First-principles data

r2SCAN predicts that S substituting for Sb (site 2 of 3) in Ga5Al2P4Sb3 (Cm) (1 in 9) has a theoretical HOMO-LUMO energy gap ΔE_HL of 0.000 eV. optB88-vdW gives La2Ir3Hg (R-3m) (remark: doubtful: it includes the strain energy of another functional's geometry) a ΔE_f of -0.64 eV atom⁻¹. HSE06 gives Rh3Co4 (Imm2) a theoretical energy band gap of 0.00 eV. GFN1-xTB (tight binding) predicts that C incorporated on the O sublattice (C_O) in corundum-type Ti2O3 (1/24 substitution) has an electronic density of states near the Fermi level (within about 0.4 eV) of 1.535 states/eV per atom. HSE06 predicts that a SnGe3Se3Te(010) slab (Cm) (6.1-Å-thick slab) has an ionization potential (IP) of 5.35 eV. BEEF-vdW predicts that ordered Mg0.2Zn0.8Zr (P4/mmm) (remark: doubtful: it includes the strain energy of another functional's geometry) has a ΔE_f of -0.20 eV atom⁻¹. r2SCAN+SOC gives a ScZrRuIr(110) slab (F-43m) (4.5-Å-thick slab) a surface energy γ of 1.99 J/m². PBEsol predicts that Sc4Co6InGa (P-3m1) has a density ρ of 6.973 g/cm3, an average nearest-neighbor distance of 2.515 angstrom, an a-axis lattice constant of 5.032 angstrom, a c of 7.798 angstrom, an average distance from Ga to its 6 nearest neighbors of 2.443 angstrom and an average distance from In to its 6 nearest neighbors of 2.549 angstrom. PBEsol gives neutral Ga on the As site (Ga_As) (site 1 of 2) in Ga3As2Sb (R3) (24-atom supercell, elemental reference states) a defect formation enthalpy ΔH_f of 1.67 eV. v2-sregTM predicts that a (100) film of FeCo2Pt (about 7 Å thick) has a work function of 4.74 eV. LDA gives HfPt5Pb2 (I4/mmm) (remark: doubtful: it includes the strain energy of another functional's geometry) a ΔE_f of -0.25 eV atom⁻¹. SevenNet-0 (machine-learned potential) gives neutral Au on the Pd site (Au_Pd) (site 2 of 2) in Sr8Pd5Au (I-4) (28-atom supercell, elemental reference states) a defect formation enthalpy ΔH_f of -0.37 eV. PBEsol gives a neutral missing Pd atom (v_Pd) (next to 1 Au and 11 Pd) in Pd4Au (Immm) (35 atoms/cell) an electronic density of states near the Fermi level (within about 0.4 eV) of 1.488 states/eV per atom. mBEEF predicts that the (001) surface of AgCu3 (Imma) (7.4 Å film) (remark: doubtful: it includes the strain energy of another functional's geometry) has a surface energy γ of 0.89 J/m². HSE06 gives a neutral Cu vacancy (site 4 of 4) in Cu9ZnGa2 (P4/mmm) (48-atom cell) an electronic density of states near the Fermi level (within about 0.4 eV) of 0.219 states/eV per atom. optPBE-vdW gives a W2TiSiC4(11-20) slab (P3m1) (8.0-Å-thick slab) (remark: doubtful: it includes the strain energy of another functional's geometry) a surface energy γ of 1.98 J/m². r2SCAN predicts that the (010) surface of SrPb4Se5 (Immm) (6.1 Å film) has an average nearest-neighbor distance of 2.843 angstrom, a z_max − z_min of the slab's atomic positions of 3.167 angstrom and a closest atom–atom distance of 2.790 angstrom. MS0 gives a neutral Sn-on-Pd antisite in PdSnS (Pca21) (24-atom cell, from the pure elements) (remark: doubtful: it includes the strain energy of another functional's geometry) a defect formation enthalpy ΔH_f of 2.03 eV. HISS gives CaSn2S5 (Pmmn) a theoretical minimum vertical band gap of 2.712 eV and a directionally averaged hole effective mass (harmonic mean) of 0.854 mₑ. LDA predicts that a neutral Ge vacancy (site 3 of 5) in Zr4AlGe7 (C2) (48-atom cell, from the pure elements) (remark: doubtful: it includes the strain energy of another functional's geometry) has a defect formation enthalpy ΔH_f of 1.82 eV. mBEEF gives RhSn2 (I4/mcm) an electronic density of states near the Fermi level (within about 0.4 eV) of 0.362 states/eV per atom. PBEsol predicts that a neutral missing Ga atom (v_Ga) (6-fold site) in CuGa5O8 (F-43m) (28 atoms/cell) has an electronic density of states near the Fermi level (within about 0.4 eV) of 0.269 states/eV per atom, a spin polarization near E_F of -65.80 %, a M_tot per cell of 3 Bohr magnetons and a maximum local spin moment of 0.718 Bohr magnetons. HSE06 predicts that neutral Au on the Ga site (Au_Ga) in AuCu5Ga2 (I4/mmm) (32-atom supercell, elemental reference states) (remark: doubtful: it includes the strain energy of another functional's geometry) has a defect formation enthalpy ΔH_f of 0.32 eV. r2SCAN+D3(BJ) gives CaLa4Se5 (I4/m) an electronic density of states near the Fermi level (within about 0.4 eV) of 0.496 states/eV per atom. PBE0+SOC gives Se incorporated on the Te sublattice (Se_Te) (next to 3 Hg and 1 Zn) in ordered Hg0.5Zn0.5Te (Pmn2_1) (1/16 substitution) a theoretical maximum gap around the Fermi energy of 1.179 eV and a theoretical HOMO-LUMO energy gap ΔE_HL of 1.179 eV. HSE06 predicts that a Cr4SnS8(001) slab (F-43m) (10.0-Å-thick slab) has an ionization potential (IP) of 6.10 eV. sX-LDA gives In6Ga12As3Bi2Sb13 (P31m) (dopant pair: middle) a theoretical HOMO-LUMO energy gap ΔE_HL of 0.000 eV. HSE06 gives a Pb7S3Se4(110) slab (C2/m) (8.3-Å-thick slab) an average nearest-neighbor distance of 2.770 angstrom, a z_max − z_min of the slab's atomic positions of 7.705 angstrom and a closest atom–atom distance of 2.715 angstrom. HSE06 gives the (11-20) surface of IrCo4Ni3 (P3m1) (5.1 Å film) (remark: doubtful: the cells may be in different spin or electronic states, so their differences needn't come from the stated change) a magnetization M of 1.38 Bohr magnetons per atom. PET-OMat-S (machine-learned potential) predicts that Sc6Bi2Se11S (Pm) has an isotropic aggregate V_S of 2.073 km/s and an elastic-constant Debye temperature T_D of 238.2 K. HSE06+D3(BJ) predicts that a sheet of Pt2SSe3 (P21/m) (1 layer) has a theoretical minimum vertical band gap of 2.164 eV. HSE06 predicts that Ba2Ag2AsSb (P-6m2) has a theoretical energy band gap of 0.40 eV.